Calculated properties

elemental silicon, complex of a substitutional carbon impurity and interstitial chromium, charge 0, spin 2, about Cs symmetry, nucleus: Si with 3 Si at 2.31 to 2.36 Å and 1 Cr at 2.39 Å, 2.39 Å from the atom with the most spin by DFT-HSE06 (remark: the isotropic part lacks core polarization) -> ²⁹Si Fermi contact term 42.8 MHz, axial component b of the ²⁹Si hyperfine tensor (A∥ = a + 2b) 4.28 MHz